Computed values

At the r²SCAN level, the (101) surface of In3Sc2Sr (P4/mmm) (3.5 Å thin film) shows a workfunction of 3.43 eV. At the r²SCAN level, neutral V_Al (8-fold site) in Al4CoRh3 (P4/mmm) (32-atom host supercell) shows a DOS near EF (about ±0.4 eV) of 0.240 states/eV per atom, a spin polarization ratio near the Fermi energy of 6.34 %, a net spin magnetic moment per cell of 1.444 μB and a largest single-site spin moment (m_max) of 0.667 μB. At the PBEsol level, MoV11 (Immm) shows a V/N of 13.1 Å^3/atom. According to PET-OMat-S (machine-learned potential), WTiSi4 (C2/m) has an arithmetic mean of the Voigt and Reuss shear moduli of 41.71 GPa, an isotropic Young's modulus in the Voigt–Reuss–Hill (VRH) scheme of 113.1 GPa, an isotropic Poisson ratio (VRH) of 0.355, a longitudinal sound speed in the polycrystalline material of 5.297 km s⁻¹, a transverse elastic wave velocity in the polycrystal of 2.508 km s⁻¹ and a ΘD (elastic) of 345.7 K. According to r²SCAN, the (101) surface of Hf3RuCu2 (P4/mmm) (9.1 Å film) has a surface formation energy of 2.27 J/m^2. At the HISS+SOC level, a (110)-oriented film of GaNiTa (≈12 Å thick, Ga → Al substitution at the outermost Ga sites) shows a DOS near EF (about ±0.2 eV) of 0.376 states/eV per atom. According to PBEsol, the (11-20) surface of SrHOI (P63mc) (10.5 Å thin film) has a surface formation energy of 0.32 J/m^2. At the PBEsol level, Zr5TiGa2C2 (Amm2) shows a V/N of 16.8 Å^3/atom. According to r2SCAN+SOC, the (110) surface of HfZr3CN3 (P4mm) (9.1 Å film) has a DOS near EF (about ±0.2 eV) of 0.269 states/eV per atom. According to PET-MAD-S 1.6 (machine-learned potential), Ti2GeN (P63/mmc) has an arithmetic mean of the Voigt and Reuss shear moduli of 94.43 GPa, an isotropic Young's modulus in the Voigt–Reuss–Hill (VRH) scheme of 237.6 GPa, a second-order elastic constant C11 of 257.7 GPa, a second-order elastic constant C12 of 100.8 GPa, a second-order elastic constant C13 of 119.2 GPa and a second-order elastic constant C33 of 281.7 GPa. According to vdW-DF3-opt1, the (010) surface of In2CuCa (Cmcm) (16.0 Å thin film) has a theoretical band gap Eg of 0.00 eV. At the r²SCAN level, Si substituting for Ru in RuAl2 (I4/mmm) (1 in 9) shows a unit cell dimension a of 3.151 Å, a lattice constant c of 8.399 Å, an avg. dopant–NN distance (14 neighbors) of 2.841 Å and a per-atom volume change ΔV/V0 of 1.276 %.